First-principles data

formula, space group, method, result
Y2ScAg6, C2/m, r2SCAN, volume 20.7 Å³/atom
Rb2NaAlO3, C2/m, r2SCAN, "electrons per atom (filled shells, Rb 4p) 5.9; band centre from the valence band top (filled shells, Rb 4p) -10.07 eV; electrons per atom (filled shells, Al 3p) 0.8; band centre from the valence band top (filled shells, Al 3p) -2.40 eV; electrons per atom (filled shells, O 2p) 5.3; band centre from the valence band top (filled shells, O 2p) -1.40 eV"
Sc3Hf2TaN6, C2/m, r2SCAN, field gradient Vzz (Hf) -1.15 ×10²¹ V/m²; field gradient's asymmetry (Hf) 0.30; quadrupole coupling size (Hf) 93.3 MHz; highest NQR line (Hf) 19.8 MHz; field gradient Vzz (Ta) 1.51 ×10²¹ V/m²; field gradient's asymmetry (Ta) 0.86
monoclinic Cu(OH)F, "P21/c, no. 14", r2SCAN+rVV10 shifted to the HSE06 gap, onset of direct absorption at 1 per μm 4.33 eV; computed onset above band gap 0.07 eV; onset of direct absorption at 10 per μm 4.59 eV; direct absorption at 589 nm 0.00 per μm; efficiency of an ideal solar cell 0.5 μm thick by direct absorption 0.0 %